DFT results

crystal & symmetry & case & method & remark & result \\
\hline
thermal ALD of RuSi on Ru/Si-terminated CsCl-type RuSi(110) from Ru(acac)2(CO)2, then SiH2Cl2 & - & doses: 10 Pa for 2 s then 100 Pa for 10 s, with 5 s purges, acac: acetylacetonate & a mean-field microkinetic model on rev-vdW-DF2 (worse than guessing on published processes) & this model missed its lab check; the model has no sink for the precursor's carbon, so any that stays limits growth; some by-products' volatility is assumed; saturation is unsure, as dense layers rebuild the surface; no growth of RuSi, with solid SiO2 favoured; that may be false, as this functional puts deposition too far uphill & net number of Ru atoms deposited per unit area per cycle at 100 °C 0.00 atoms/nm²; net number of Si atoms deposited per unit area per cycle at 100 °C 0.00 atoms/nm²; net number of Ru atoms deposited per unit area per cycle at 200 °C 0.00 atoms/nm²; net number of Si atoms deposited per unit area per cycle at 200 °C 0.00 atoms/nm²; net number of Ru atoms deposited per unit area per cycle at 300 °C 0.013 atoms/nm²; net number of Si atoms deposited per unit area per cycle at 300 °C 0.019 atoms/nm² \\
a-InGaZnO4 at a low density of 5.24 g/cm³ & - & In atom (neighbours O at 2.13, 2.18, 2.18, 2.23, 2.25 and 2.31 Å; nearest metal Zn at 3.17 Å; 3.55 Å from the defect) at interstitial H (charge 0; as H on metal; nearest metals Zn at 1.8 Å, In at 2.4 Å, Zn at 2.6 Å, In at 2.7 Å and Zn at 2.8 Å) & HSE06 on r²SCAN geometries & a learned potential made the glass; the structure isn't a minimum in HSE06; this form is never the stable one in HSE06 & l = 0 component of the spin population in the atom's PAW augmentation sphere -0.001 electrons; p-projected spin density integrated over the atomic PAW sphere -0.001 electrons; d-projected spin population within the atomic PAW sphere 0.000 electrons \\
amorphous ternary oxide containing indium and gallium in a mole ratio of 1 to 1 & - & Ga atom (bonded to 5 O; 3.98 Å from the defect) at interstitial H (charge +1; as a hydroxyl; nearest metals Ga at 2.4 Å, In at 2.7 Å, Ga at 3.0 Å, Ga at 3.0 Å and In at 3.1 Å) & LAK on r²SCAN geometries & such values missed their lab check; a learned potential made the glass & ⁷¹Ga quadrupole coupling C_Q (eQV_zz/h) 15.9 MHz \\
gas-phase dissociative electron attachment e⁻ + TiCl4(OMe2) → TiCl3(OMe2)⁻ + Cl & - & - & r²SCAN-D4//ωB97X-D3(BJ) & not checked against measurements & thermochemical threshold at 0 K 2.28 eV \\
diamond-cubic Ge & Fd-3m & interstitial Au atom & DD-RSH-CAM & a lower state may be missing; a charge may not be stable; this method missed its lab check & most positive stable charge state 1 e \\
isolated neutral O–Ge atom pair & - & lowest electronic state found, positive when Ge carries the partial positive charge & scalar-relativistic r²SCAN & - & electric dipole moment at an internuclear distance of 1 Å -0.04 D; electric dipole moment at an internuclear distance of 1.1 Å 0.63 D; electric dipole moment at an internuclear distance of 1.2 Å 1.20 D; electric dipole moment at an internuclear distance of 1.3 Å 1.72 D; electric dipole moment at an internuclear distance of 1.4 Å 2.21 D \\
bcc Mo(110) / I4/mmm Pt2Si(112) junction & - & listed bottom to top, common cell with 6:2 surface unit cells, peak strain 2.9%, successive crystals' close-packed directions rotated 16° & r²SCAN + Landauer transport & this method missed its lab check on sharp joins of pure metals; an idealized interface & resistance-area product 1.99 fΩ m²; mean electron reflectance for upward incidence from the lower Mo 71.1 %; mean reflection probability, electrons incident from upper Pt2Si 58.2 %; Landauer conductance per unit area 0.3245 ×10¹⁵ S/m² \\
intermediate in the aqueous cleavage of the Si-C bond of SiF3-CH3 (a cluster model of a low-k organosilicate) by acid hydrolysis with H3O⁺ & - & 2 further explicit waters, etchant at 1 mol/L, associative path; at this point: adduct & B3LYP-D4/C-PCM & - & Si–C(leaving group) distance 1.840 Å; Si-O bond length (entering group) 2.118 Å; angle θ between the newly formed bond and the bond to the leaving group (LG) 85 deg \\
surface reaction CH3NH2_ads → CH2NH2_ads + H_ads on IrAl(110), Al/Ir termination & - & - & RPBE//rev-vdW-DF2 & - & activation energy from the adsorbed reactant 1.02 eV; energy of the activated complex relative to the reactant in the gas phase 0.51 eV \\
gaseous NiCl2(OMe2) & - & - & PBE0-D3(BJ) & - & Ni-Cl bond distance, center to ligand 2.122 Å; Ni-O bond distance, center to ligand 2.020 Å; central Ni atomic charge from intrinsic atomic orbitals 1.20 e; Bader partial charge on the Ni centre 1.15 e \\
substitutional P at the Ti site 3.8 Å below the Si/Ti-terminated Ti5Si3(0001) surface & - & - & rev-vdW-DF2 & - & vertical offset of P above the highest atoms of the clean substrate -3.86 Å; off-center displacement of P 0.43 Å; distance from the phosphorus atom to its nearest titanium neighbor 2.43 Å; distance from the phosphorus atom to its nearest silicon neighbor 2.44 Å; partial charge on P from Bader analysis -1.03 e; largest atomic displacement in the host lattice 0.27 Å \\
amorphous ternary oxide containing indium and zinc in a mole ratio of 1 to 1 & - & Zn atom (neighbours O at 1.82, 1.85 and 1.91 Å; nearest metal Zn at 2.94 Å; 3.29 Å from the defect) at an O vacancy (charge +2; the missing O was bonded to 3 In and 1 Zn; nearest metals Zn at 2.1 Å, In at 2.4 Å, In at 2.6 Å, In at 2.7 Å and Zn at 2.8 Å) & LAK on r²SCAN geometries & such values missed their lab check; a learned potential made the glass & ⁶⁷Zn quadrupolar coupling constant C_Q 55.6 MHz; asymmetry parameter η of the electric field gradient tensor 0.46 \\